[r2SCAN+U+rVV10] CoSbO₂(PO₄) [#14]: ρ_calc = 5.10 g/cm³, E_hull (compound itself excluded from the hull) = 76 meV atom⁻¹
[r²SCAN] Fe₂S₃ [#9]: ρ_calc = 3.21 g/cm³, E_coh = 4.10 eV per atom [observed: Fe2S3 (cubic): density 4.246 g/cm³]
[r2SCAN+U] CuCo₂O₄ [#14]: ρ_calc = 6.42 g/cm³, E_hull (compound itself excluded from the hull) = 52 meV atom⁻¹
[r2SCAN+rVV10] Bi₂IrTe₅ [#10]: ρ_calc = 8.30 g/cm³, E_hull (compound itself excluded from the hull) = 70 meV atom⁻¹, E_coh = 3.38 eV per atom, Fermi-level density of states = 0.19 per eV per atom